Simulation summary

[HSE06 on r²SCAN geometries] a-InGaO (In:Ga = 1:5), O atom (bonded to 3 Ga; 2.57 Å from the defect) at interstitial H (charge -1; as H on metal; nearest metals Ga at 1.6 Å, In at 2.1 Å, Ga at 3.0 Å, Ga at 3.0 Å and Ga at 3.3 Å) (remark: such values missed their lab check; a learned potential made the glass; usually not the lowest form at this charge): C_Q(¹⁷O) = 4.28 MHz
[LAK on r²SCAN geometries] amorphous In-Ga oxide (In:Ga = 1:1), O atom (bonded to 1 In and 2 Ga at 1.81 to 2.10 Å), defect-free, quenched sample 6 (remark: such values missed their lab check; a learned potential made the glass): C_Q(¹⁷O) = 4.78 MHz
[r2SCAN] InGaZnO4 (amorphous, low density, 4.75 g/cm³), O atom (bonded to 1 In, 1 Ga and 1 Zn; to 2 In, 1 Ga and 1 Zn without the defect; 2.95 Å from the defect) at an O vacancy (charge +2; the missing O was bonded to 1 In, 1 Ga and 2 Zn; nearest metals Zn at 1.9 Å, Ga at 2.2 Å, In at 2.6 Å, Zn at 2.7 Å and Zn at 3.0 Å) (remark: such values missed their lab check; a learned potential made the glass; includes a lasting rearrangement of the glass): C_Q(¹⁷O) = 4.14 MHz, quadrupolar asymmetry parameter ηQ = 0.65
[LAK on r²SCAN geometries] amorphous In-Ga-Zn oxide (In:Ga:Zn = 3:2:1), O atom (bonded to 3 In and 1 Ga; 2.91 Å from the defect) at an O vacancy (charge 0; the missing O was bonded to 2 In and 1 Ga; nearest metals In at 1.7 Å, In at 1.9 Å, Ga at 2.6 Å, Ga at 3.1 Å and Ga at 3.4 Å) (remark: such values missed their lab check; a learned potential made the glass): C_Q(¹⁷O) = -1.23 MHz